Computed values

At the r2SCAN+rVV10 level, α-PbO2-phase TiO2 with 1 In on the Ti sublattice and 1 F on the O sublattice per 16-f.u. supercell (lowest-energy config. found, stress σ = 0, s.g. P1) (remark: not checked against measurements; the α-PbO2-type cell's phonons weren't tested) shows a shortest unit-cell edge of 4.559 Å, a median cell edge length of 4.920 Å, a maximum cell edge length, max(a, b, c) of 5.529 Å, a cell volume divided by the number of formula units of 31.01 Å^3 and a max. displacement from ideal site of 0.21 Å. At the HSE06 on r2SCAN geometries level, an In atom (bonded to 6 O; 3.13 Å from the defect) at interstitial H (charge -1; as H on metal; nearest metals In at 1.7 Å, In at 3.1 Å, In at 3.1 Å, In at 3.2 Å and In at 3.5 Å) in amorphous In2O3 (a-In2O3) (remark: such values missed their lab check, which had only other elements; a learned potential made the glass; usually not the lowest form at this charge; includes a lasting rearrangement of the glass) shows an indium-115 quadrupolar coupling C_Q of 220 MHz. According to RPBE//r2SCAN+rVV10, the reaction SiCl4 → SiCl3* + Cl* (dissociative adsorption) on bare Al(111) (1.10 nm² cell) (remark: not checked against measurements) has an E_ads before reaction (negative = bound) of 0.17 eV, a reaction energy relative to the separated reactants of -0.18 eV and an E(product, best site found) − E(separated reactants) of -0.31 eV. According to RPBE-D3//r2SCAN+rVV10, InMe3 adsorbed on bare Ge(111), with adatoms and rest atoms (2×2) (not dissociated, surface concentration 0.60E14 cm-2) (remark: the same calculation in r2SCAN+rVV10 missed its lab check; at best metastable, as a reacted form is lower in r2SCAN+rVV10) has a binding energy to the surface (negative if bound) of -0.68 eV. At the r2SCAN meta-GGA level, an O atom (bonded to 3 In; to 4 In without the defect; 1.56 Å from the defect) at interstitial H (charge +1; as a hydroxyl; nearest metals Zn at 2.4 Å, Ga at 2.5 Å, In at 2.6 Å, In at 2.8 Å and In at 2.9 Å) in amorphous oxide with a metal composition of In:Ga:Zn = 4:1:1 (remark: such values missed their lab check; a learned potential made the glass) shows an oxygen-17 quadrupolar coupling C_Q of 2.70 MHz and an EFG tensor asymmetry of 0.42. According to RPBE at r2SCAN's lattice, S_O in β-Ga2O3 (charge 0, at a 3-fold site of O, Cs symmetry, atom: the defect's S, with 3 Ga as neighbours) has an Einstein wavenumber ν̃_E in the stiffest direction with the remaining atoms held fixed of 442 cm-1. According to r2SCAN meta-GGA, an O atom (neighbours Zn at 2.00 Å (which has 4 O), In at 2.12 Å (5 O), In at 2.20 Å (4 O), Zn at 2.27 Å (5 O); 2.88 Å from the defect) at an O vacancy (charge 0; the missing O was bonded to 3 In and 1 Zn; nearest metals Zn at 1.9 Å, In at 1.9 Å, In at 2.1 Å, In at 2.3 Å and Ga at 3.3 Å) in amorphous oxide with a metal composition of In:Ga:Zn = 2:1:3 (remark: such values missed their lab check; a learned potential made the glass; the sign means little, as η is near 1) has an oxygen-17 quadrupolar coupling C_Q of -3.06 MHz and an EFG tensor asymmetry of 0.87. At the r2SCAN meta-GGA level, Si diffusion along the coincidence interface of Mo(001) with TiN(001) (matched at 8:9 surface cells, rotated by 45°, TiN strained by -0.7% and -0.7%) (remark: this method missed its lab check; an idealized interface) shows a relative stability of substitutional Si (energy above the lowest-energy Si state there) of 0.00 eV, a relative energy of the substitutional Si–vacancy pair on Mo sites, referenced to the most stable Si state there of 0.76 eV and an energy of the Si interstitial/interstitialcy relative to the lowest-energy Si configuration there of 1.68 eV. According to harmonic transition-state theory on r2SCAN+rVV10//rev-vdW-DF2, H2O* → OH* + H* on Ru(10-15) with 1.2 chd per nm² (1.69 nm² cell, chd: 1,3-cyclohexadiene) (remark: the same calculation in rev-vdW-DF2 missed its lab check on clean surfaces' barriers; any barrier to entering the layer is left out) has a log10 of the reactive sticking coefficient at 300 °C, neglecting site blocking by the layer of -0.6. At the BEEF-vdW on rev-vdW-DF2 geometries level, an ordered monolayer of the carboxylic acid C12H24O3 (R-COOH → RCOO* + ½ H2, R = 11-hydroxyundecyl) on clean Ni(111) (remark: not checked against measurements; a small difference, which magnifies errors) shows a grafting energy per additional molecule between grafting densities of 3.85 and 4.81 nm⁻² (negative = favourable) of -0.8 eV and a grafting energy per additional molecule between grafting densities of 4.81 and 5.50 nm⁻² (negative = favourable) of -0.2 eV. At the HSE06 hybrid DFT level, the Ga_Hf-Si_Hf complex in ordered Hf0.5Zr0.5O2 (Pc) (polar orthorhombic phase, Hf and Zr in alternate (001) planes, charge 0, spin 1/2, about C1 symmetry, nucleus: Hf with 7 O at 2.10 to 2.27 Å, 3.61 Å from the atom with the most spin) (remark: a lower, rearranged state exists; the isotropic part lacks core polarization) shows a Hf-177 isotropic HFCC of -7.89 MHz and a ¹⁷⁷Hf dipolar HFC A_dip (A∥ = A_iso + 2A_dip) of 0.35 MHz. According to HSE06 ΔSCF on r2SCAN+rVV10 geometries, an O atom (in OH; bonded to H, and to 2 La of the surface; accepting an H bond from O) of reacted H2O2 (split into 2 × OH (on La)) on pristine (0001) facet of hexagonal-phase La2O3 (at a coverage of 0.83/nm²) (remark: its lab check passed, but had no case like this; other products may be lower; a little less sure, as it converged slowly) has an O 1s core-level binding energy (CLBE, from the surface's pre-adsorption vacuum level, aligned to one measured peak) of 535.12 eV. At the r2SCAN on r2SCAN+rVV10 geometries level, a surface N atom (bonded to 3 Ga, and to Ga of the adsorbate; level with the adsorbate-free surface's top heavy atom) beside intact adsorbed GaMe3 on clean GaN(10-10) (at a coverage of 1.01/nm²) (remark: at best metastable, as a reacted form is lower) shows a ground-state partial charge on N from Bader analysis of -1.57 e and a N Bader charge (core-hole state, incl. hole charge) of -1.33 e. According to harmonic transition-state theory on rev-vdW-DF2, SiH(CH3)3* dissociation to Si(CH3)3* + H* on O/Mo(110) with 10.7 O atoms/nm² (supercell area of 1.12 nm²) (remark: this method missed its lab check on clean surfaces' barriers; the layer has a lower arrangement that the search missed; the barrier may be too high, as the path starts above the reactants' lowest state; the saddle has no imaginary mode on a rigid slab; may be too fast, as any rise to the separated fragments isn't counted) has a base-10 logarithm of the forward reaction rate constant in s⁻¹ at 200 °C of 2.5, a base-10 logarithm of the forward reaction rate constant in s⁻¹ at 300 °C of 4.1 and a base-10 logarithm of the forward reaction rate constant in s⁻¹ at 400 °C of 5.3. According to r2SCAN molecular dynamics, the recoil ejection of Cl from the surface of non-crystalline SiO2 with free OH, rearranged, then with added HCl at an areal density of 0.7 nm⁻² (single trajectory, Cl bonded to 1 surface Si atom and 0.33 Å lower than the highest atom, given 6.906 eV of kinetic energy along the outward normal, 1.45 nm² supercell, T = 0 K) (remark: a learned potential made the glass) has an upward displacement of the Cl atom at 104.74 fs of 3.52 Å. At the r2SCAN+rVV10 level, HCl-treated TiO2 anatase (001) (bare before treatment, 1.6 HCl/nm² adsorbed) (1.28 nm² supercell) (remark: a rebuilt layer, which a real surface needn't reach; from a provisional projection; the starting surface has a lower form) shows an initial mean ICOHP of intact Ti–O backbonds, surface Ti later bonded to 1 added Cl of -5.12 eV and a final-state average ICOHP of the unbroken back bonds to O of surface Ti atoms having 1 added Cl neighbours of -4.85 eV.